Crystal & Symmetry & Functional & Remark & Energy relative to the composition-weighted average of SeO2 and TeO2 in their P42/mbc forms [meV atom⁻¹] \\
\hline
orthorhombic TeSe3O8 & #40 & r2SCAN+D3(BJ) & doubtful: the cell and its end members may not have kept one structure & 2.987 \\